Calculated properties

| formula | system | theory | remark | quadrupole coupling C_Q of ¹¹⁵In [MHz] | field-gradient asymmetry η |
|---|---|---|---|---|---|
| InGaZnO$_4$ in the amorphous phase | In atom (bonded to 4 O; 3.58 Å from the defect) at an O vacancy holding one H (charge +1; as H on metal; the missing O was bonded to 1 In, 1 Ga and 2 Zn; nearest metals Zn at 2.1 Å, Ga at 2.1 Å, In at 2.1 Å, Zn at 2.3 Å and Zn at 3.3 Å) | r²SCAN | such values missed their lab check, which had only other elements; a learned potential made the glass | -283 | 0.84 |